Computed values

formula; space group; theory; remark; heat of formation [eV per atom]
W₅Se₈Te₂; P3m1; MACE-MPA-0 (machine-learned potential); doubtful: it includes the strain energy of another functional's geometry; -0.24
Ru2Co2Al7; C2/m; BEEF-vdW; -; -0.46
TaCr3Al2C2; P3m1; HSE; -; 0.13
Na₂MgHgF₆; R3; SevenNet-0 (machine-learned potential); -; -2.54
Y₃GaO₆; R3; r²SCAN; -; -3.34
Sr₃Mg₂Cu₂As₄; P3̄m1; DFT-LDA; doubtful: it includes the strain energy of another functional's geometry; -0.88
Pd8Si2Bi; C2/m; optB88-vdW; doubtful: it includes the strain energy of another functional's geometry; -0.44
Cs2NaP; P63/mmc; GGA-PBEsol; -; -0.26
Fe2AlB2; Cmmm; DFT-LDA; doubtful: it includes the strain energy of another functional's geometry; -0.49
NiZn₂In; P6₃/mmc; OFR2; -; -0.09
MnCoGe; P6₃/mmc; r²SCAN; doubtful; -0.19
Sn₂Hg₆Se₆TeS; Imm2; PET-OMat-S (machine-learned potential); -; -0.13
SrAg₂Ga₃; P6/mmm; r²SCAN; -; -0.29
TiNi₅; Cmmm; r2SCAN+rVV10; -; -0.26
C₁₈H₁₆S₂; P2₁/c; PBEsol+D3; doubtful: it includes the strain energy of another functional's geometry; -0.05
Ti₆IrBi; Pm3̄; GGA-PBEsol; -; -0.37
LaH₂Cl; R3̄m; rev-vdW-DF2; -; -1.32
CaZn₃In; I4mm; MACE-MPA-0 (machine-learned potential); -; -0.22
LuPo; Fm3̄m; optB88-vdW; -; -0.70
CaHfNb₂O₈; I4̄m2; rSCAN; -; -3.19
Pb₃STe₂; P3m1; r²SCAN; doubtful: it includes the strain energy of another functional's geometry; -0.39
TaMo₂; Fd3̄m; r²SCAN; -; 0.04
Ba₂PbS₃; P3̄m1; WC; -; -1.75
Nb2MnRu3; P4/mmm; PET-OMat-S (machine-learned potential); not the ground state; -0.16